* reaction Ti(N(CH3)2)Cl* → Ti(N(CH3)2)* + Cl* on Si/Ti-terminated C54-TiSi2(131) (axes a < b < c): rev-vdW-DF2 (remark: this method missed its lab check; the saddle has no imaginary mode on a rigid slab) transition-state energy relative to the adsorbed reactant 1.32 eV
* reaction Hf(N(CH3)2)4(g) + SiH3N(CH3)2(g) → HfSi(s) + HN(CH3)2(g) + 4 CH3NCH2(g) + 3 H2(g): rev-vdW-DF2 (remark: this method missed its lab check, putting depositions too far uphill) reaction energy (electronic) 5.14 eV, reaction free energy at 200 °C with each gas at 1 bar 0.68 eV, reaction free energy at 300 °C with each gas at 1 bar -0.12 eV, reaction free energy at 400 °C with each gas at 1 bar -0.92 eV
* baddeleyite (ZrO₂), palladium substitutional on zirconium (Pd_Zr), net spin 1 μB at charge +1 and 0 μB at charge 0: HSE06 + one-dimensional multiphonon theory (remark: the same atoms are lower as another defect; the host also self-traps holes; from an extrapolated curve; such values missed their lab check badly, and real capture can be far faster) σp(T = 300 K) for direct multiphonon capture of a hole at a defect of charge 0 2.5e-15 cm², σp(T = 150 K) for direct multiphonon capture of a hole at a defect of charge 0 3.2e-15 cm², σp(T = 450 K) for direct multiphonon capture of a hole at a defect of charge 0 2.2e-15 cm², direct multiphonon hole capture coefficient at 300 K for the defect in charge state 0 1.6e-08 cm³/s, Ea of the hole-capture cross-section σp(T) around 300 K (initial charge state q = 0) -0.01 eV
* Ru₂Al₃ (space group #139), V_Al–C complex, the lowest of the inequivalent Al sites, C next to 4 Ru and 1 Al, including the vacancy's formation, C taken from diamond, removed Al referred to the pure element: RPBE on rescaled r²SCAN geometries (remark: not checked against measurements) heat of solution without zero-point correction 2.46 eV
* regular As-As bond with added NH near the interface of Al2O3 on As-terminated GaAs(001), 1.0 Å into the GaAs from interface 1, the upper As-terminated (001) face of GaAs against Al2O3: hybrid DFT (HSE06) (remark: one site in one model; the defect moves or rebonds away from this site) net spin magnetic moment in charge state +1 1 Bohr magnetons, largest atomic Hirshfeld spin population, on As, charge state +1 0.64 Bohr magnetons
* wurtzite AlN (space group P63mc), Be on Al's site next to Mg on Al's site, charge -1, spin 1/2, about Cs symmetry, nucleus: Al with 4 N at 1.87 to 1.92 Å, 2.79 Å from the atom with the most spin: hybrid DFT (HSE06) spin density integrated over the atom's Voronoi cell -0.005 electrons, PAW-sphere p spin population of the atom -0.002 electrons, atomic d spin population ρd (PAW sphere) -0.001 electrons
* AgCl(100), reaction Ag(hfac)* → Ag vacancy + Ag(hfac)(g) at a top Ag atom (originally bonded to 4 Cl), 1.81 nm² cell: ωB97M-V//r²SCAN+rVV10 (remark: not checked against measurements; includes a rearrangement of the surface; the whole slab distorted, so it may not be the real surface) E_des(etch product) 2.39 eV
* a Si dangling bond (backed by three O) near the interface of SiO2 on Si(110), 4.3 Å into the amorphous SiO2 from interface 2, total charge 0, reaction: Si• + NH3 → Si-NH2 + H: hybrid DFT (HSE06) (remark: one path at one site in one model; the bonds that change differ from those named; an end point may not be fully relaxed; not checked against measurements) reverse reaction barrier 0.38 eV
* free-standing (001) slab of polar orthorhombic (Pca21) HfO₂ with 6 cation layers, polar axis c, 1×2 cell, with 2 × (OH⁻ added on the positive face and H⁺ added on the negative face), doped with 1 Al for Hf and 1 F for O per 52 Å² cell, dopants in the middle layers: r²SCAN+rVV10 (remark: not checked against measurements; sensitive to the arrangement of H; the k-mesh can miss a band edge) IE of the P⁻ face 7.39 eV, EA of the positively polarized surface 2.39 eV, E_vac − E_CBM at the negative polar face 2.97 eV
* interstitial C at the coincidence interface of B20 CoSi(001) with O-terminated α-quartz SiO2(0001), one solute atom per 1.54 nm², matched at 8:7 surface cells, rotated by 0°, SiO2 strained by 2.9% and 1.8%: RPBE (remark: the same calculation in r2SCAN missed its lab check; an idealized interface, with no sites tried inside the SiO2; the partner has distorted; the host has moments that may be an artifact; the interface was relaxed in a higher electronic state; the fracture surfaces are metastable; the conductor would break within itself first; the bare oxygen-rich face may have a lower form) Rice-Wang change in work of separation per solute atom, solute on the CoSi fracture surface (negative if embrittling) -0.39 eV
* reaction SiH3N(CH3)2* → N(CH3)2* + SiH3* on Ni-terminated δ-Ni2Si(100) (axes b < a < c) precovered with 13.4 Si per nm², 1.05 nm² cell: r²SCAN+rVV10//rev-vdW-DF2 (remark: the same calculation in rev-vdW-DF2 missed its lab check on clean surfaces' barriers; the surface itself rearranges; it binds differently on the clean surface) transition-state energy relative to that on the clean surface, both referenced to the gas phase 0.87 eV
* nitrided SiO2 on the polar faces of 4H-SiC, Si atom (bonded to 3 O at 1.61 to 1.66 Å and 1 Si at 2.48 Å; 1.3 Å from the defect's centre; 4.0 Å into the amorphous SiO2 from the interface at the C face (000-1) of 4H-SiC) at an O vacancy (charge 0; 4.3 Å into the amorphous SiO2 from the interface at the C face (000-1) of 4H-SiC) in a stack: hybrid DFT (HSE06) (remark: one small model of the interface) IAO-derived net atomic charge q(Si) in the ground state 1.37 e
* wurtzite Al₀.₆₇Sc₀.₃₃N(0001) capacitor with short-circuited Mo(110) electrodes, 8 cation planes thick, ordered alloy with zigzag chains of the rarer cation, bcc Mo strained to fit the film, abrupt single-domain model, with 1/3 N removed for each outermost cation at its top interface, at the top electrode: r²SCAN+rVV10 (remark: this method missed its lab check; includes any change in the interface's bonding) ΔΦB for electrons (P away from electrode − P toward electrode) -0.19 eV, effective electrode screening length (λ_eff) -0.008 Å
* aqueous [Fe(C3H3O4)(H2O)5]⁺, octahedral, quintet, ligand bound by 1 carboxyl O, protonated at carboxyl O; ligand, in any protonation state: malonate: ωB97M-V/SMD//B3LYP-D4 with no outer waters intrinsic atomic orbital partial charge on iron 1.43 e, intrinsic atomic orbital charge on the malonate ligand -0.71 e, average intrinsic atomic orbital (IAO) charge per coordinated water molecule 0.06 e, q_IAO(most positive H) 0.434 e, spin population on Fe 3.79
* NH₂NH on the (111) surface of iridium precovered with 7.8 chlorine atoms per nm², 1.03 nm² cell: rev-vdW-DF2 (remark: this method missed its lab check on clean surfaces; the search may have missed a lower arrangement of the layer) formation energy relative to NH₃(g) and H₂(g) 0.66 eV, adsorption energy penalty vs. the clean surface (positive = weaker binding) 0.32 eV
* amorphous InGaO_x (In/Ga = 1/5), In atom (with a share of the trapped electrons; neighbours O at 2.12, 2.17, 2.29 and 2.48 Å; nearest metal Ga at 2.58 Å; 2.09 Å from the defect) at an O vacancy holding one H (charge -1; as H on metal; the missing O was bonded to 1 In and 2 Ga; nearest metals Ga at 1.8 Å, In at 2.1 Å, Ga at 2.1 Å, Ga at 3.4 Å and Ga at 3.6 Å): LAK ΔSCF on r²SCAN geometries (remark: not checked against measurements; a learned potential made the glass; metals trap two of the electrons, and in HSE06 such forms are almost never as stable as charge +1; without the cell's charged background, about 0.2 eV higher per unit of positive charge) EB(In 3d) − ⟨EB(In 3d, defect-free film)⟩ -0.97 eV